Calculated properties

We ran DFT (PBEsol) on Al6AgCa (P4/mmm) and found that its minimum optical phonon frequency ω_min at the Γ point (imaginary modes negative) is 93.45 cm^-1, its ρab (phonon-limited, 300 K) is 13.64 μΩ cm, its phonon-limited resistivity along the c axis at 300 K is 26.30 μΩ cm, its electron-phonon coupling constant λ is 0.274 and its electron MFP at 300 K is 15.23 nm.
We ran DFT (r2SCAN) on Sr4TeSI2 (P2/m) and found that its minimum optical phonon frequency ω_min at the Γ point (imaginary modes negative) is 52.76 cm^-1.